Computed values

Compound  Space group  Case  Theory  Remark  Substitutional energy [eV]
trigonal In5GaP5As  P3m1  germanium on the phosphorus site (site 4 of 5), sublattice concentration 1/20  DFT (PBEsol)  -  1.3
rhombohedral Ca5Y3S8  R-3m  hafnium on the calcium site (site 1 of 3), sublattice concentration 1/10  DFT (PBEsol)  doubtful  2.2
tetragonal AgZn2MnS4  I-42m  gallium on the zinc site, sublattice concentration 1/8  MACE-MPA-0 (machine-learned potential)  -  -0.5
trigonal Ge5Si  P31m  carbon on the silicon site, sublattice concentration 1/6  r2SCAN meta-GGA  -  1.9
MgCd2HgS4  I-42m  Cu substituting for Mg, 1 in 4  DFT (PBEsol)  -  2.9
beta-magnesium molybdate  C2/m  gold on the magnesium site (site 2 of 2), sublattice concentration 1/4  r2SCAN meta-GGA  -  8.0
cubic TiNb3CN3  Pm-3m  phosphorus on the carbon site, sublattice concentration 1/4  DFT (PBEsol)  -  2.2
MgHg3S4  P-43m  Au substituting for Mg, 1 in 4  HSE06 hybrid DFT  -  4.4